* Hf2SnGeO8 (Immm): MACE-MPA-0 (machine-learned potential) compression modulus 185 GPa
* Co2Cu (P2/m): EAM (force field) compression modulus 161 GPa
* Ni4SiGeO8 (F-43m): GGA-PBEsol compression modulus 214 GPa
* Ta2VSi6 (C222): GGA-PBE compression modulus 180 GPa
* Al2GaB3N6 (Cm): PET-OMat-S (machine-learned potential) compression modulus 237 GPa
* Sr3Ta2NbO9 (P-3m1): MACE-MPA-0 (machine-learned potential) compression modulus 177 GPa
* Zr3VN4 (Cmmm): MACE-MPA-0 (machine-learned potential) compression modulus 213 GPa
* InP: r²SCAN compression modulus 68 GPa; vs observed: bulk modulus 71.1 GPa (zincblende, ultrasonic)
* NaAg2In3S6 (C2/m): PET-OMat-S (machine-learned potential) compression modulus 39 GPa
* Cs2TiCl3Br3 (R3m): GGA-PBEsol compression modulus 11 GPa
* Al4As3P (P-43m): GGA-PBE compression modulus 71 GPa
* IrCoPd2As2 (Pmn21): PET-OMat-S (machine-learned potential) compression modulus 162 GPa